Computed values

Task: estimate the PBEsol result for AlMo<sub>3</sub>Nb<sub>3</sub>Pt [Pmm2, No. 25] (biaxially strained by -2.25% in the (100) plane, cell otherwise fixed).
Answer: mean nearest-neighbour distance 2.531 Å, minimum first-shell coordination distance d<sub>min</sub> of Nb 2.438 Å and first-shell Nb bond distance (max.) 3.066 Å

Q: What does PBEsol give for C<sub>5</sub>MoSi<sub>4</sub> [P3m1, No. 156] (uniaxial [11-20] strain of +2.4%, laterally clamped)?
A: The mean nearest-neighbour distance is 1.910 Å, the minimum first-shell coordination distance d<sub>min</sub> of C is 1.894 Å and the first-shell C bond distance (max.) is 2.096 Å.

Q: What does PBEsol give for Zn3InAlO6 [R3m] (-3% biaxial strain in the (0001) plane, other dimensions held)?
A: The mean nearest-neighbour distance is 1.919 Å, the minimum first-shell coordination distance d<sub>min</sub> of Zn is 1.924 Å and the first-shell Zn bond distance (max.) is 1.943 Å.

Task: estimate the PBE result for an isolated sheet of ordered BiPSe<sub>0.5</sub>TeS<sub>1.5</sub>.
Answer: mean nearest-neighbour distance 2.523 Å, vertical distance between the top and bottom atoms 8.023 Å, cell parameter a 3.908 Å, b-axis length 7.476 Å and first-shell ⟨d⟩ at the P site 2.638 Å

Task: estimate the PBE result for Ba2RuSnO6 [I4/mmm] (lattice fixed to that of Sr2RuSnO6).
Answer: mean nearest-neighbour distance 2.166 Å and ⟨d⟩ from the Ba site to its 8 NNs 2.853 Å

Task: estimate the rVV10 result for Sn4S2TeSe [Pm] (on the lattice of Ge4S2TeSe).
Answer: mean nearest-neighbour distance 2.691 Å and first-shell ⟨d⟩ at the Sn site 2.696 Å

Q: What does PBEsol give for α-quartz O<sub>2</sub>Si [P3<sub>2</sub>21, No. 154] (uniaxial [0001] strain of +2%, laterally clamped)?
A: The mean nearest-neighbour distance is 1.622 Å, the minimum first-shell coordination distance d<sub>min</sub> of O is 1.622 Å and the first-shell O bond distance (max.) is 1.625 Å.

Q: What does PBEsol give for an isolated sheet of Bi<sub>2</sub>Te<sub>3</sub> (ε<sub>biax</sub> = +1% in plane)?
A: The mean nearest-neighbour distance is 3.085 Å, the vertical distance between the top and bottom atoms is 7.425 Å, the minimum first-shell coordination distance d<sub>min</sub> of Bi is 3.048 Å and the first-shell Bi bond distance (max.) is 3.232 Å.

Q: What does PBE give for Au (remark: doubtful)?
A: The mean nearest-neighbour distance is 2.950 Å and the ⟨d⟩ from the Au site to its 12 NNs is 2.950 Å.

Task: estimate the PBEsol result for Ca3AsSb [Pm-3m] (+2.4% uniaxial strain along [110], other dimensions held).
Answer: mean nearest-neighbour distance 2.950 Å, minimum first-shell coordination distance d<sub>min</sub> of Sb 3.835 Å and first-shell Sb bond distance (max.) 3.927 Å

Task: estimate the PBEsol result for Ca2GaTaN4 [P4mm] (on the lattice of Sr2GaTaN4).
Answer: mean nearest-neighbour distance 2.054 Å and first-shell ⟨d⟩ at the Ca site 2.619 Å

Task: estimate the PBEsol result for rhombohedral AlF<sub>3</sub> ([1-100]–[11-20] shear strain: +2.25%).
Answer: mean nearest-neighbour distance 1.805 Å, minimum first-shell coordination distance d<sub>min</sub> of Al 1.799 Å and first-shell Al bond distance (max.) 1.817 Å